gas-phase reaction TiCp(OMe)3 + SiH4 → TiCpH(OMe)2 + SiH3(OMe) by transition-state theory on CCSD(T)//PBE0-D3(BJ) (remark: not checked against measurements) -> log10 of the pseudo-first-order rate constant in s⁻¹ at 100 Pa of co-reactant and 200 °C -3.9, log10 of the pseudo-first-order rate constant in s⁻¹ at 100 Pa of co-reactant and 300 °C -3.0, log10 of the pseudo-first-order rate constant in s⁻¹ at 100 Pa of co-reactant and 400 °C -2.3
hydroxylated monoclinic ZrO2(-111), with 4.5 bridging OH per nm², reaction O-[C3H9Si]* + Ru(EtCp)2 → O-Ru(EtCp)* + [C3H9Si]EtCp (Ru(EtCp)2 = bis(ethylcyclopentadienyl)ruthenium) at a full inhibitor layer of (dimethylamino)trimethylsilane (bound by SiMe3(NMe2) + H* → SiC3H9* + C2H7N; 3.0 per nm²), less one molecule per cell,, 1.33 nm² cell by HSE06-D3(BJ)//r²SCAN+rVV10 (remark: not checked against measurements; from a constrained structure, not a true saddle) -> transition-state energy referenced to the reactants at infinite separation 4.37 eV, transition-state energy relative to the adsorbed state 5.55 eV
a-TiO2 (4.1 OH/nm²) bearing O-MoO2Cl* from O-H* + MoO2Cl2 → O-MoO2Cl* + HCl, H2 adsorbed, surface cell area 1.46 nm², p = 10 Pa by transition-state theory on ωB97M-V//r²SCAN+rVV10 (remark: not checked against measurements; one patch of a glass that a learned potential made; the precursor's own reaction is doubtful) -> common logarithm of the fraction of sites occupied by the intact molecule at equilibrium at 250 °C, disregarding reactions -7.1
surface decomposition of AlI2* to AlI* + I* on the Al termination of Al3Ta(110) by harmonic transition-state theory on optB88-vdW//rev-vdW-DF2 (remark: the same calculation in rev-vdW-DF2 missed its lab check on barriers; the surface itself rearranges) -> lg(k_rev/s⁻¹) at 300 °C, site-normalised, unit coverages 12.6
rhombohedral InGaZnO4 (R3m) with W substituting for 11.1% of the Ga (1.4×10²¹ dopants per cm³), crystalline, Ga and Zn in distinct layers, ordered neutral dopants, lattice constants fixed at pristine r2SCAN values, dopant site symmetry m, SOC neglected by r²SCAN (remark: the same calculation in HSE06 missed its lab check; another form is close in energy, and other methods may prefer it) -> theoretical bandgap shift upon doping, measured between the host-like band edges 0.075 eV
uncovered (110) face of molybdenum, surface Mo atom (bonded to H and 10 Mo, and to C and Co of the adsorbate; 0.1 Å above the adsorbate-free surface's top heavy atom) beside intact adsorbed CoCp2, adsorbed at an areal density of 0.89/nm² by RPBE ΔSCF on r²SCAN+rVV10 geometries (remark: its lab check passed, but had no case like this; partly dissociated, with a bond stretched by over 18%) -> Fermi-referenced Mo 3d5/2 XPS binding energy calibrated to a single measured peak 227.83 eV, Mo 3d5/2 binding energy shift relative to the substrate peak -0.07 eV
gas-phase protolysis Ru(EtCp)2 + N2H4 → Ru(NH2NH)(EtCp) + EtCpH, EtCpH: 1-ethylcyclopentadiene by ωB97M-V//ωB97X-D3(BJ) (remark: this method missed its lab check on activation energies; the saddle lies below the separated products; part of the path wasn't followed, so the barrier may be higher) -> activation enthalpy at 298 K relative to the separated reactants on the singlet surface 199.9 kJ mol⁻¹
aqueous Si-Ge oxidation by CH3CO3H (SiGe cluster model: SiH2(OH)-Ge(SiH3)3), microsolvated by 3 additional H2O, c(etchant) = 1 mol/L, oxidation in multiple steps by PBE0-D3(BJ)/SMD//B3LYP-D4 (remark: this method missed its lab check; in ωB97M-V/SMD it lies below a neighboring minimum, so is no barrier from that side) -> Gibbs energy of activation for TS1 measured from the separated reactants (Si-O formation and H transfer, 25 °C) 62.9 kJ mol⁻¹
surface dissociation step CH3O* + * → HCHO* + H* on Al/Ir-terminated IrAl(110) by optB88-vdW//rev-vdW-DF2 (remark: the same calculation in rev-vdW-DF2 missed its lab check) -> reaction barrier measured from the adsorbed reactant 1.07 eV
amorphous Si3N4 with 4.3 NH2 and 4.3 NH per nm², etch step (*N)3Si(NH2) + HF(g) → (*N)2SiF(NH2) + *NH (HF breaking the Si-N back bond), at the Si that starts bonded to N at 1.73, N at 1.73, N at 1.79 and N at 1.79 Å, whose 1.79 Å bond breaks, 1.16 nm² cell by rev-vdW-DF2//r²SCAN+rVV10 (remark: not checked against measurements; its edge-sharing tetrahedra may be unusually reactive; one patch of a glass that a learned potential made; one site of one small amorphous model; the surface is metastable, as it has a lower form) -> ΔE_rxn from isolated reactants to product -1.60 eV
surface decomposition of CH3CHCHC* to CH2CHCHC* + H* on the Si termination of NbSi2(10-12) by optB88-vdW//rev-vdW-DF2 (remark: the same calculation in rev-vdW-DF2 missed its lab check) -> reaction barrier measured from the adsorbed reactant 1.28 eV
the gas-phase dissociative ionization e⁻ + MoHF2 → MoHF + F⁺ + 2 e⁻ by r²SCAN-D4//ωB97X-D3(BJ) (remark: not checked against measurements) -> minimum energy thermochemically required for the reaction at 0 K 22.89 eV
amorphous Si2N2O, reaction Si-O + HBr → Si-Br + H-O of one molecule with one Si-O bond, at one 1.63 Å bond picked for a low transition state and for a low product, with the attacked Si bonded to 3 O and 1 N, and the leaving O to 2 Si at an angle of 120° to the bond by PBE0-D3(BJ) on r²SCAN+rVV10 geometries (remark: barely checked against measurements; a learned potential made the glass; probably about 0.2 eV too low, to judge by coupled cluster on molecules; the attacked bond doesn't fully break) -> saddle-point energy (isolated molecule + pristine glass taken as zero) 0.36 eV, E_a (from the molecule's lowest state next to the bond) 0.23 eV
acetylacetonate species AlH2(acac) adsorbed on the (111) face of iridium, acac: acetylacetonate by r²SCAN+rVV10//rev-vdW-DF2 (remark: the same calculation in rev-vdW-DF2 missed its lab check on binding energies; a bond is so stretched that an adsorbate may be little more than its pieces) -> Gibbs adsorption energy within the harmonic approximation at 200 °C and 10 Pa -3.06 eV, Gibbs adsorption energy within the harmonic approximation at 300 °C and 10 Pa -2.78 eV, Gibbs adsorption energy within the harmonic approximation at 400 °C and 10 Pa -2.51 eV
substrate-free HfO2 film 8 cation layers thick, cut parallel to the (100) plane of the tetragonal P42/nmc crystal, indices for (a, b, c) = (3.6, 3.6, 5.2) Å, 1 H2O(ads) per 37 Å² on each side by LDA on r²SCAN+rVV10 geometries (remark: not checked against measurements) -> parent-crystal ΔE vs. bulk monoclinic (P21/c) 114.6 meV per cation
the gas-phase dissociation SnCl3(NEt2)⁺ → SnCl2(NEt2)⁺ (as loosely held pieces) + Cl by ωB97M-V//ωB97X-D3(BJ) (remark: not checked against measurements; the ion is at best metastable) -> ΔE_diss(0 K) 1.21 eV
rutile SnO2 (P42/mnm), Fe on Sn's site, charge -1, spin 5/2, about D2h symmetry, nucleus: Fe with 6 O at 2.04 to 2.05 Å, part of the defect and with the most spin by HSE -> spin density integrated over the atom's Voronoi cell 4.343 electrons, atomic s spin population ρ_s (PAW sphere) 0.014 electrons, p-orbital spin population in the atom's PAW sphere 0.016 electrons, d-orbital spin population in the atom's PAW sphere 4.273 electrons
amorphous InGaZnO4 of low density (5.53 g/cm³), Zn atom (neighbours O at 1.92, 2.08, 2.11, 2.12 and 2.17 Å; nearest metal Ga at 2.90 Å; 2.27 Å from the defect) at interstitial H (charge +1; as a hydroxyl; nearest metals Zn at 2.3 Å, Zn at 2.4 Å, In at 2.5 Å, Ga at 2.7 Å and Ga at 3.4 Å) by LAK ΔSCF on r²SCAN geometries (remark: not checked against measurements; a learned potential made the glass; without the cell's charged background, about 0.2 eV higher per unit of positive charge) -> ΔE_B(Zn 2p) with respect to the pristine-film Zn average 0.24 eV
amorphous In-Ga oxide (In:Ga = 1:2), O atom (of those within 4 Å) whose 1s level changes most at an O vacancy (charge +2) by r²SCAN (remark: such values missed their lab check; a learned potential made the glass; some sites include a lasting rearrangement of the glass) -> ¹⁷O C_Q magnitude (mean of 8 sites) 4.38 MHz, ¹⁷O NMR quadrupolar coupling magnitude abs(C_Q), lowest of 8 sites 0.58 MHz, ¹⁷O C_Q magnitude (max of 8 sites) 6.73 MHz, standard deviation (1σ) of the magnitude of the ¹⁷O quadrupolar coupling constant C_Q over 8 sites 2.30 MHz, mean magnitude of the ¹⁷O quadrupolar coupling constant C_Q over the 3 sites coordinated by 2 In and 2 Ga 1.86 MHz, mean magnitude of the ¹⁷O quadrupolar coupling constant C_Q over the 3 sites coordinated by 1 In and 2 Ga 5.65 MHz
rock salt GaN with Sc on 33.3% of the cation sites, stress-free, one quasi-random Ga32Sc16N48 cell by HSE06 on r²SCAN+rVV10 geometries (remark: not checked against measurements) -> VBM relative to wurtzite, aligned at the anions 0.66 eV, CBO with respect to the wurtzite phase (anion-aligned, positive if higher than in wurtzite) -0.08 eV
amorphous oxide of In and Zn in the atomic ratio 2:1, In atom (bonded to 5 O; 2.73 Å from the defect) at interstitial H (charge -1; as a hydroxyl; nearest metals In at 2.6 Å, Zn at 2.7 Å, In at 2.7 Å, In at 2.7 Å and Zn at 2.8 Å) by r²SCAN (remark: such values missed their lab check, which had only other elements; a learned potential made the glass; it may ionize in a larger cell; metals trap two of the electrons, and in HSE06 such forms are almost never as stable as charge +1) -> nuclear quadrupole interaction constant C_Q(¹¹⁵In) -219 MHz, quadrupole asymmetry parameter η 0.16
Na interstitial in a-Ta4N5, relaxed from the largest voids, site-averaged by RPBE on r²SCAN geometries (remark: the same calculation in r2SCAN missed its lab check; a learned potential made the glass; the glass settled further at some sites; single hops understate the barrier to diffusion) -> migration barrier of the lowest-energy single hop, relative to its starting site 1.87 eV, dissolution energy at the saddle point of the lowest-barrier hop, relative to bulk Na 2.27 eV
H-containing amorphous SiBCN (8 at.% H, simulated as Si28B24N54C8H10), reaction B-C + NH3 → B-NH2 + H-C of one molecule with one B-C bond, at one 1.64 Å bond picked for a low transition state and for a low product, with the attacked B bonded to 1 N and 2 C, and the leaving C to 2 B and 2 Si at angles of 91°, 117° and 121° to the bond, at the transition state by r²SCAN+rVV10 (remark: the glass is a bond-switching model) -> QTAIM charge of the attacked B center 2.12 e, net Bader charge on the departing C -2.51 e, q_Bader(N of the molecule) -1.56 e, Bader charge of the transferred hydrogen 0.44 e
gas-phase dissociative ionization e⁻ + SiMe3(NCO) → SiMe3⁺ + NCO + 2 e⁻ by ωB97M-V//ωB97X-D3(BJ) (remark: not checked against measurements) -> minimum energy thermochemically required for the reaction at 0 K 11.47 eV